DFT results

a-InZnO (In:Zn = 2:1), In atom (bonded to 6 O; 3.31 Å from the defect) at an O vacancy (charge 0; the missing O was bonded to 1 In and 3 Zn; nearest metals Zn at 1.9 Å, In at 2.2 Å, Zn at 2.3 Å, Zn at 2.3 Å and In at 3.3 Å) by r²SCAN (remark: such values missed their lab check, which had only other elements; a learned potential made the glass; includes a lasting rearrangement of the glass) -> quadrupole coupling C_Q of ¹¹⁵In 176 MHz, field-gradient asymmetry η 0.45
amorphous InGaZnO4 (a-InGaZnO4), In atom (with a share of the trapped electrons; neighbours O at 2.14, 2.18, 2.30 and 2.32 Å; nearest metal Ga at 2.61 Å; 1.52 Å from the defect) at an O vacancy with one H 2.6 Å away (charge -1; as H on metal; the missing O was bonded to 1 In, 1 Ga and 1 Zn; the metals nearest to the vacant site are In at 1.5 Å, Ga at 1.6 Å, Ga at 2.6 Å, Ga at 3.5 Å and Ga at 3.6 Å) by LAK on r2SCAN geometries (remark: such values missed their lab check, which had only other elements; a learned potential made the glass; the structure isn't a minimum in HSE06; metals trap two of the electrons, and in HSE06 such forms are almost never as stable as charge +1) -> quadrupole coupling C_Q of ¹¹⁵In -283 MHz, field-gradient asymmetry η 0.52
amorphous In2O3 (a-In2O3), In atom (bonded to 5 O; 3.40 Å from the defect) at interstitial H (charge -1; as a hydroxyl; nearest metals In at 2.5 Å, In at 2.6 Å, In at 2.8 Å, In at 2.8 Å and In at 3.0 Å) by r²SCAN (remark: such values missed their lab check, which had only other elements; a learned potential made the glass; it may ionize in a larger cell; metals trap two of the electrons, and in HSE06 such forms are almost never as stable as charge +1; includes a lasting rearrangement of the glass) -> quadrupole coupling C_Q of ¹¹⁵In 145 MHz, field-gradient asymmetry η 0.26
a-InGaO (In:Ga = 3:1), In atom (bonded to 6 O at 2.12 to 2.29 Å), defect-free, quenched sample 6 by r2SCAN with semicore states (remark: such values missed their lab check, which had only other elements; a learned potential made the glass) -> quadrupole coupling C_Q of ¹¹⁵In -182 MHz
amorphous In-Ga-Zn oxide (In:Ga:Zn = 5:1:6), In atom (with a share of the trapped electrons; neighbours O at 2.16, 2.18 and 2.21 Å; nearest metal Zn at 3.06 Å; 2.33 Å from the defect) at an O vacancy holding two H (charge 0; as one H on metal and a hydroxyl; the missing O was bonded to 2 In and 1 Ga; nearest metals Ga at 1.9 Å, In at 2.3 Å, In at 2.5 Å, Zn at 3.2 Å and Zn at 3.8 Å) by HSE06 on r2SCAN geometries (remark: such values missed their lab check, which had only other elements; a learned potential made the glass; it may ionize in a larger cell) -> quadrupole coupling C_Q of ¹¹⁵In -271 MHz, field-gradient asymmetry η 0.52
amorphous In-Ga-Zn oxide (In:Ga:Zn = 2:3:1), In atom (bonded to 6 O; 3.45 Å from the defect) at an O vacancy with one H 2.6 Å away (charge -1; as H on metal; the missing O was bonded to 3 In; the metals nearest to the vacant site are In at 1.5 Å, In at 2.0 Å, In at 2.3 Å, Ga at 3.1 Å and Zn at 3.2 Å) by r²SCAN (remark: such values missed their lab check, which had only other elements; a learned potential made the glass; metals trap two of the electrons, and in HSE06 such forms are almost never as stable as charge +1) -> quadrupole coupling C_Q of ¹¹⁵In 253 MHz, field-gradient asymmetry η 0.69
non-crystalline In–Ga–Zn oxide with [In]:[Ga]:[Zn] = 10:1:1, In atom (bonded to 5 O at 2.04 to 2.19 Å), defect-free, quenched sample 5 by r2SCAN with semicore states (remark: such values missed their lab check, which had only other elements; a learned potential made the glass) -> quadrupole coupling C_Q of ¹¹⁵In -179 MHz
non-crystalline In–Ga–Zn oxide with [In]:[Ga]:[Zn] = 2:1:3, In atom (bonded to 6 O; 3.57 Å from the defect) at interstitial H (charge -1; as a hydroxyl; nearest metals Zn at 2.5 Å, Zn at 2.6 Å, In at 2.8 Å, Ga at 3.0 Å and In at 3.2 Å) by HSE06 on r2SCAN geometries (remark: such values missed their lab check, which had only other elements; a learned potential made the glass; it may ionize in a larger cell; metals trap two of the electrons, and in HSE06 such forms are almost never as stable as charge +1; includes a lasting rearrangement of the glass) -> quadrupole coupling C_Q of ¹¹⁵In -213 MHz
non-crystalline In–Ga–Zn oxide with [In]:[Ga]:[Zn] = 3:1:1, In atom (bonded to 6 O; 3.24 Å from the defect) at interstitial H (charge +1; as a hydroxyl; nearest metals Ga at 2.4 Å, Zn at 2.4 Å, Zn at 2.7 Å, In at 3.0 Å and In at 3.2 Å) by LAK on r2SCAN geometries (remark: such values missed their lab check, which had only other elements; a learned potential made the glass) -> quadrupole coupling C_Q of ¹¹⁵In 228 MHz
a-InZnO (In:Zn = 1:1), In atom (bonded to 5 O; to 4 O without the defect; 2.53 Å from the defect) at an O vacancy holding two H (charge +2; as one H on metal and a hydroxyl; the missing O was bonded to 3 In; nearest metals In at 1.9 Å, In at 2.3 Å, In at 2.7 Å, Zn at 3.3 Å and Zn at 3.4 Å) by r²SCAN (remark: such values missed their lab check, which had only other elements; a learned potential made the glass; includes a lasting rearrangement of the glass) -> quadrupole coupling C_Q of ¹¹⁵In -273 MHz, field-gradient asymmetry η 0.10
a-InZnO (In:Zn = 5:1), In atom (bonded to 5 O; to 6 O without the defect; 2.65 Å from the defect) at an O vacancy (charge 0; the missing O was bonded to 3 In; nearest metals In at 1.5 Å, In at 1.9 Å, In at 2.7 Å, In at 2.8 Å and Zn at 2.9 Å) by LAK on r2SCAN geometries (remark: such values missed their lab check, which had only other elements; a learned potential made the glass; the sign means little, as η is near 1) -> quadrupole coupling C_Q of ¹¹⁵In 247 MHz
non-crystalline In–Ga–Zn oxide with [In]:[Ga]:[Zn] = 5:1:3, In atom (bonded to 5 O and 1 H; to 6 O without the defect; 2.24 Å from the defect) at an O vacancy holding one H (charge +1; as H on metal; the missing O was bonded to 3 In and 1 Zn; nearest metals Zn at 1.9 Å, In at 2.1 Å, In at 2.2 Å, In at 2.8 Å and Zn at 3.0 Å) by LAK on r2SCAN geometries (remark: such values missed their lab check, which had only other elements; a learned potential made the glass) -> quadrupole coupling C_Q of ¹¹⁵In 159 MHz
a-InGaO (In:Ga = 2:1), In atom (bonded to 6 O at 2.11 to 2.26 Å), defect-free, quenched sample 3 by r2SCAN with semicore states (remark: such values missed their lab check, which had only other elements; a learned potential made the glass) -> quadrupole coupling C_Q of ¹¹⁵In 154 MHz
a-InGaO (In:Ga = 1:2), In atom (bonded to 6 O; 3.87 Å from the defect) at an O vacancy (charge +2; the missing O was bonded to 3 In and 1 Ga; nearest metals Ga at 2.3 Å, In at 2.3 Å, In at 2.4 Å, In at 2.7 Å and Ga at 2.9 Å) by HSE06 on r2SCAN geometries (remark: such values missed their lab check, which had only other elements; a learned potential made the glass) -> quadrupole coupling C_Q of ¹¹⁵In -222 MHz
amorphous In-Ga-Zn oxide (In:Ga:Zn = 4:1:1), In atom (bonded to 5 O; 3.14 Å from the defect) at an O vacancy with one H 2.5 Å away (charge -1; as H on metal; the missing O was bonded to 4 In; the metals nearest to the vacant site are In at 1.9 Å, In at 2.0 Å, In at 2.0 Å, In at 2.4 Å and In at 3.7 Å) by r²SCAN (remark: such values missed their lab check, which had only other elements; a learned potential made the glass; the structure isn't a minimum in HSE06; it may ionize in a larger cell; metals trap two of the electrons, and in HSE06 such forms are almost never as stable as charge +1; includes a lasting rearrangement of the glass) -> quadrupole coupling C_Q of ¹¹⁵In 235 MHz, field-gradient asymmetry η 0.42
non-crystalline In–Ga–Zn oxide with [In]:[Ga]:[Zn] = 2:1:2, In atom (bonded to 6 O at 2.10 to 2.33 Å), defect-free, quenched sample 6 by LAK on r2SCAN geometries (remark: such values missed their lab check, which had only other elements; a learned potential made the glass) -> quadrupole coupling C_Q of ¹¹⁵In 213 MHz